Relaxed structures from a DFT study of atomic O adsorbed on Ni/Si-terminated NiSi(111) precovered with 8.6 CO per nm²

They can include metastable forms and reference structures, such as a clean host or a free molecule. Learned potentials proposed many of the starting structures, and made any amorphous part.

A slab (C10Ni42O11Si48), relaxed in rev-vdW-DF2 with the first 51 atoms held:
111
Lattice="12.2077 0 0 -3.6401 9.4845 0 0 0 25" pbc="T T F"
Si 10.925 0.632 6
Si 5.643 3.794 6
Si 0.36 6.955 6
Ni 10.224 2.833 6.214
Ni 4.942 5.995 6.214
Ni -0.341 9.156 6.214
Si 5.426 0.475 6.349
Si 0.144 3.637 6.349
Si 7.069 6.798 6.349
Si 1.746 1.488 6.425
Si 8.671 4.65 6.425
Si 3.389 7.811 6.425
Ni 3.874 2.291 6.56
Ni -1.409 5.453 6.56
Ni 5.516 8.614 6.56
Si 8.455 1.331 6.774
Si 3.172 4.492 6.774
Si -2.11 7.654 6.774
Ni 6.365 2.25 7.511
Ni 1.083 5.412 7.511
Ni 8.008 8.573 7.511
Ni -0.119 1.743 7.78
Ni 6.806 4.905 7.78
Ni 1.523 8.066 7.78
Si 9.998 2.662 8.517
Si 4.716 5.824 8.517
Si -0.567 8.985 8.517
Ni 2.372 1.702 8.731
Ni 9.297 4.863 8.731
Ni 4.015 8.025 8.731
Si 6.102 0.357 8.942
Si 4.499 2.505 8.866
Si 0.82 3.518 8.942
Si -0.783 5.667 8.866
Si 7.745 6.68 8.942
Si 6.142 8.828 8.866
Ni 8.229 1.16 9.077
Ni 2.947 4.321 9.077
Ni -2.336 7.483 9.077
Si 0.603 0.2 9.291
Si 7.528 3.361 9.291
Si 2.246 6.522 9.291
Ni 10.721 1.119 10.028
Ni 5.438 4.28 10.028
Ni 0.156 7.441 10.028
Ni 4.236 0.612 10.296
Ni -1.046 3.773 10.296
Ni 5.879 6.934 10.296
Si 2.147 1.531 11.033
Si 9.072 4.692 11.033
Si 3.789 7.854 11.033
Ni 8.38 6.876 11.181
Ni 6.71 0.582 11.287
Ni 1.391 3.742 11.264
Si 3.556 4.541 11.34
Si 8.855 1.338 11.38
Si 5.233 2.418 11.431
Si -1.698 7.713 11.384
Si -0.127 5.551 11.497
Si 6.849 8.697 11.474
Ni 7.335 3.206 11.635
Ni 2.006 6.321 11.62
Ni -3.25 9.482 11.612
Si -0.311 2.22 11.837
Si 1.32 8.569 11.848
Si 6.583 5.433 11.861
Ni 2.877 0.02 12.582
Ni 3.319 2.628 12.599
Ni 9.764 3.106 12.585
Ni 4.439 6.263 12.553
Ni 4.965 8.83 12.74
Ni -2.006 5.809 12.824
Si 8.178 6.691 13.5
Si 6.555 0.371 13.628
Si 1.205 3.513 13.636
Si 9.607 1.141 13.827
Ni 5.976 2.625 13.828
Ni 7.531 8.898 13.805
Si 1.011 0.45 13.884
Si 7.969 3.916 13.871
Si 4.313 4.315 13.856
Si 2.365 6.807 13.855
Si -1.049 7.584 13.921
Ni 0.362 5.699 13.98
Ni -0.551 2.109 14.24
Ni 1.047 8.644 14.23
Si 3.949 1.325 14.266
Si -1.481 4.25 14.346
Ni 6.247 5.536 14.276
C 2.845 3.327 14.513
C 8.166 0.217 14.578
Si 4.788 7.377 14.624
O 3.341 6.697 15.217
C -1.954 8.664 15.287
O 3.139 2.278 15.442
C 6.304 2.439 15.572
C 9.204 4.206 15.552
C 7.382 8.582 15.568
O 4.765 8.775 15.616
C 0.619 5.552 15.74
C -0.449 2.123 16.038
C 1.201 8.669 16.018
C 6.212 5.557 16.064
O -1.949 8.664 16.483
O 6.452 2.277 16.702
O 8.918 4.293 16.701
O 7.461 8.408 16.702
O 0.816 5.4 16.862
O 1.373 8.718 17.149
O -0.328 2.155 17.177
O 6.131 5.556 17.209

A slab (C10Ni42O11Si48), relaxed in rev-vdW-DF2 with the first 51 atoms held:
111
Lattice="12.2077 0 0 -3.6401 9.4845 0 0 0 25" pbc="T T F"
Si 10.925 0.632 6
Si 5.643 3.794 6
Si 0.36 6.955 6
Ni 10.224 2.833 6.214
Ni 4.942 5.995 6.214
Ni -0.341 9.156 6.214
Si 5.426 0.475 6.349
Si 0.144 3.637 6.349
Si 7.069 6.798 6.349
Si 1.746 1.488 6.425
Si 8.671 4.65 6.425
Si 3.389 7.811 6.425
Ni 3.874 2.291 6.56
Ni -1.409 5.453 6.56
Ni 5.516 8.614 6.56
Si 8.455 1.331 6.774
Si 3.172 4.492 6.774
Si -2.11 7.654 6.774
Ni 6.365 2.25 7.511
Ni 1.083 5.412 7.511
Ni 8.008 8.573 7.511
Ni -0.119 1.743 7.78
Ni 6.806 4.905 7.78
Ni 1.523 8.066 7.78
Si 9.998 2.662 8.517
Si 4.716 5.824 8.517
Si -0.567 8.985 8.517
Ni 2.372 1.702 8.731
Ni 9.297 4.863 8.731
Ni 4.015 8.025 8.731
Si 6.102 0.357 8.942
Si 4.499 2.505 8.866
Si 0.82 3.518 8.942
Si -0.783 5.667 8.866
Si 7.745 6.68 8.942
Si 6.142 8.828 8.866
Ni 8.229 1.16 9.077
Ni 2.947 4.321 9.077
Ni -2.336 7.483 9.077
Si 0.603 0.2 9.291
Si 7.528 3.361 9.291
Si 2.246 6.522 9.291
Ni 10.721 1.119 10.028
Ni 5.438 4.28 10.028
Ni 0.156 7.441 10.028
Ni 4.236 0.612 10.296
Ni -1.046 3.773 10.296
Ni 5.879 6.934 10.296
Si 2.147 1.531 11.033
Si 9.072 4.692 11.033
Si 3.789 7.854 11.033
Ni 8.381 6.865 11.198
Ni 6.698 0.573 11.27
Ni 1.378 3.745 11.275
Si 3.529 4.55 11.326
Si 8.845 1.33 11.377
Si 5.211 2.415 11.42
Si -1.697 7.688 11.395
Si 6.843 8.697 11.473
Ni 7.313 3.192 11.632
Si -0.08 5.536 11.615
Ni 2.051 6.378 11.562
Ni -3.251 9.475 11.62
Si -0.313 2.229 11.86
Si 6.579 5.422 11.857
Si 1.32 8.571 11.907
Ni 4.483 6.237 12.481
Ni 3.319 2.635 12.605
Ni 9.717 3.093 12.6
Ni -0.806 9.483 12.582
Ni 4.936 8.831 12.715
Ni -2.027 5.802 12.851
Si 8.133 6.667 13.519
Si 6.5 0.437 13.613
Si 1.082 3.659 13.668
Si 9.564 1.115 13.844
Ni 5.856 2.654 13.827
Si 4.232 4.359 13.841
Si 1.949 6.71 13.838
Ni 7.486 8.88 13.802
Si 0.959 0.454 13.887
Si 7.848 3.884 13.852
Si -1.08 7.592 13.989
Ni -0.607 2.103 14.235
Si 3.765 1.355 14.329
Ni 6.16 5.548 14.273
Ni 0.97 8.766 14.271
Si 10.544 4.191 14.437
Ni 0.044 5.638 14.359
C 8.102 0.179 14.547
C 2.747 3.377 14.471
Si 4.603 7.352 14.525
O 3.139 6.673 15.029
C -2.022 8.692 15.312
O 2.999 2.376 15.466
C 6.098 2.432 15.582
C 9.002 4.062 15.575
C 7.298 8.587 15.564
O 4.638 8.703 15.575
C -0.429 2.116 16.024
C 1.225 8.707 16.038
C 0.24 5.606 16.129
C 6.127 5.607 16.058
O -2.05 8.688 16.508
O 6.237 2.261 16.711
O 8.678 4.054 16.72
O 7.343 8.437 16.702
O -0.254 2.14 17.156
O 6.046 5.63 17.203
O 1.424 8.703 17.166
O 0.464 5.53 17.253

A slab (C10Ni42O11Si48), relaxed in rev-vdW-DF2 with the first 51 atoms held:
111
Lattice="12.2077 0 0 -3.6401 9.4845 0 0 0 25" pbc="T T F"
Si 10.925 0.632 6
Si 5.643 3.794 6
Si 0.36 6.955 6
Ni 10.224 2.833 6.214
Ni 4.942 5.995 6.214
Ni -0.341 9.156 6.214
Si 5.426 0.475 6.349
Si 0.144 3.637 6.349
Si 7.069 6.798 6.349
Si 1.746 1.488 6.425
Si 8.671 4.65 6.425
Si 3.389 7.811 6.425
Ni 3.874 2.291 6.56
Ni -1.409 5.453 6.56
Ni 5.516 8.614 6.56
Si 8.455 1.331 6.774
Si 3.172 4.492 6.774
Si -2.11 7.654 6.774
Ni 6.365 2.25 7.511
Ni 1.083 5.412 7.511
Ni 8.008 8.573 7.511
Ni -0.119 1.743 7.78
Ni 6.806 4.905 7.78
Ni 1.523 8.066 7.78
Si 9.998 2.662 8.517
Si 4.716 5.824 8.517
Si -0.567 8.985 8.517
Ni 2.372 1.702 8.731
Ni 9.297 4.863 8.731
Ni 4.015 8.025 8.731
Si 6.102 0.357 8.942
Si 4.499 2.505 8.866
Si 0.82 3.518 8.942
Si -0.783 5.667 8.866
Si 7.745 6.68 8.942
Si 6.142 8.828 8.866
Ni 8.229 1.16 9.077
Ni 2.947 4.321 9.077
Ni -2.336 7.483 9.077
Si 0.603 0.2 9.291
Si 7.528 3.361 9.291
Si 2.246 6.522 9.291
Ni 10.721 1.119 10.028
Ni 5.438 4.28 10.028
Ni 0.156 7.441 10.028
Ni 4.236 0.612 10.296
Ni -1.046 3.773 10.296
Ni 5.879 6.934 10.296
Si 2.147 1.531 11.033
Si 9.072 4.692 11.033
Si 3.789 7.854 11.033
Ni 8.385 6.875 11.18
Ni 6.705 0.586 11.256
Ni 1.39 3.722 11.275
Si 8.843 1.336 11.358
Si 5.221 2.423 11.434
Si 3.521 4.559 11.355
Si -1.704 7.674 11.376
Si -0.118 5.54 11.5
Si 6.837 8.695 11.474
Ni 7.329 3.205 11.617
Ni -3.25 9.464 11.618
Ni 2.004 6.378 11.659
Si -0.329 2.189 11.835
Si 6.596 5.428 11.849
Si 1.338 8.638 11.914
Ni 4.523 6.26 12.473
Ni -0.795 9.438 12.529
Ni 9.73 3.092 12.573
Ni 3.373 2.649 12.658
Ni 4.926 8.853 12.697
Ni -2.019 5.784 12.829
Si 8.175 6.681 13.493
Si 6.504 0.558 13.639
Si 1.064 3.394 13.613
Si 9.545 1.123 13.798
Ni 5.983 2.776 13.794
Si 4.36 4.374 13.82
Si 1.963 7.004 13.846
Ni 7.491 8.867 13.805
Si 7.956 3.965 13.86
Si -0.881 7.53 13.882
Si 0.979 0.28 13.985
Ni 0.28 5.528 13.972
Ni -0.648 1.989 14.209
Ni 6.23 5.601 14.26
Ni 0.95 8.993 14.296
Si -1.525 4.164 14.352
C 8.11 0.207 14.536
Si 3.138 1.253 14.518
Si 4.658 7.417 14.509
C 2.613 3.021 14.579
O 3.146 6.87 14.999
O 3.291 4.132 15.114
C -1.986 8.339 15.301
C 6.042 2.484 15.551
C 9.149 4.132 15.552
C 7.288 8.588 15.575
O 4.708 8.765 15.579
C 0.661 5.452 15.702
C -0.51 2.067 15.994
C 6.17 5.612 16.044
C 1.185 8.805 16.045
O -2.115 8.079 16.456
O 6.119 2.317 16.687
O 8.86 4.163 16.703
O 7.365 8.453 16.714
O 0.885 5.354 16.825
O -0.365 2.124 17.131
O 6.068 5.594 17.187
O 1.367 8.727 17.175

A slab (C10Ni42O10Si48), relaxed in rev-vdW-DF2 with the first 51 atoms held:
110
Lattice="12.2077 0 0 -3.6401 9.4845 0 0 0 25" pbc="T T F"
Si 10.925 0.632 6
Si 5.643 3.794 6
Si 0.36 6.955 6
Ni 10.224 2.833 6.214
Ni 4.942 5.995 6.214
Ni -0.341 9.156 6.214
Si 5.426 0.475 6.349
Si 0.144 3.637 6.349
Si 7.069 6.798 6.349
Si 1.746 1.488 6.425
Si 8.671 4.65 6.425
Si 3.389 7.811 6.425
Ni 3.874 2.291 6.56
Ni -1.409 5.453 6.56
Ni 5.516 8.614 6.56
Si 8.455 1.331 6.774
Si 3.172 4.492 6.774
Si -2.11 7.654 6.774
Ni 6.365 2.25 7.511
Ni 1.083 5.412 7.511
Ni 8.008 8.573 7.511
Ni -0.119 1.743 7.78
Ni 6.806 4.905 7.78
Ni 1.523 8.066 7.78
Si 9.998 2.662 8.517
Si 4.716 5.824 8.517
Si -0.567 8.985 8.517
Ni 2.372 1.702 8.731
Ni 9.297 4.863 8.731
Ni 4.015 8.025 8.731
Si 6.102 0.357 8.942
Si 4.499 2.505 8.866
Si 0.82 3.518 8.942
Si -0.783 5.667 8.866
Si 7.745 6.68 8.942
Si 6.142 8.828 8.866
Ni 8.229 1.16 9.077
Ni 2.947 4.321 9.077
Ni -2.336 7.483 9.077
Si 0.603 0.2 9.291
Si 7.528 3.361 9.291
Si 2.246 6.522 9.291
Ni 10.721 1.119 10.028
Ni 5.438 4.28 10.028
Ni 0.156 7.441 10.028
Ni 4.236 0.612 10.296
Ni -1.046 3.773 10.296
Ni 5.879 6.934 10.296
Si 2.147 1.531 11.033
Si 9.072 4.692 11.033
Si 3.789 7.854 11.033
Ni 8.379 6.875 11.186
Ni 6.705 0.583 11.273
Ni 1.378 3.738 11.277
Si 3.539 4.522 11.329
Si 8.855 1.354 11.375
Si 5.225 2.422 11.442
Si -1.696 7.708 11.395
Si -0.12 5.557 11.5
Si 6.861 8.701 11.455
Ni 7.333 3.209 11.644
Ni 2.007 6.337 11.609
Ni -3.245 9.479 11.616
Si -0.319 2.214 11.845
Si 6.59 5.428 11.863
Si 1.324 8.557 11.871
Ni 4.462 6.229 12.509
Ni 2.872 0.016 12.591
Ni 3.304 2.635 12.615
Ni 9.762 3.107 12.604
Ni 4.984 8.853 12.701
Ni -2.006 5.807 12.825
Si 8.169 6.679 13.509
Si 6.507 0.424 13.592
Si 1.192 3.501 13.657
Ni 5.978 2.666 13.846
Si 2.485 6.851 13.811
Ni 7.485 8.876 13.825
Si 0.984 0.428 13.886
Si 9.575 1.129 13.857
Si 7.982 3.951 13.882
Si 4.284 4.317 13.885
Si -1.033 7.573 13.936
Ni 0.421 5.715 13.999
Si 3.958 1.312 14.262
Ni -0.573 2.098 14.251
Si -1.441 4.268 14.349
Ni 6.209 5.536 14.302
Ni 1.06 8.635 14.272
C 8.093 0.185 14.549
C 2.828 3.304 14.542
Si 4.762 7.418 14.472
C -1.986 8.632 15.285
O 3.145 2.248 15.452
C 9.226 4.25 15.549
C 6.33 2.454 15.582
C 7.312 8.592 15.59
O 4.569 8.71 15.589
C 0.726 5.573 15.751
C -0.462 2.109 16.047
C 6.189 5.56 16.091
C 1.221 8.666 16.058
O -2.002 8.629 16.481
O 6.493 2.269 16.707
O 8.943 4.368 16.697
O 7.351 8.441 16.729
O 0.962 5.424 16.867
O -0.331 2.135 17.185
O 6.103 5.569 17.235
O 1.388 8.712 17.191
